{"compound": "TiV3Co4Si4", "space_group": "Pm", "system": "+1.6% uniaxial strain along [100], other dimensions held", "method": "DFT-LDA", "theoretical band-gap energy [eV]": 0.00}
{"compound": "GeI2", "system": "two-dimensional crystal", "method": "MS2", "ionization energy [eV]": 5.99}
{"compound": "ordered In1.5Al1.5N2As", "space_group": "P3m1", "method": "r²SCAN", "lattice parameter along the a axis [Å]": 3.622, "unit cell dimension c [Å]": 17.73, "ρ [g/cc]": 5.203, "mean nearest-neighbour (NN) spacing [Å]": 2.112, "distance from arsenic to the closest atom in its first coordination shell [Å]": 2.337, "distance from As to its farthest first-shell neighbor [Å]": 2.638}
{"compound": "SnAuMgAg", "space_group": "F-43m", "method": "GGA-PBEsol", "ρ [g/cc]": 9.848, "mean nearest-neighbour (NN) spacing [Å]": 2.905, "lattice parameter along the a axis [Å]": 6.710, "average of the 8 shortest interatomic distances from the Ag site [Å]": 2.905}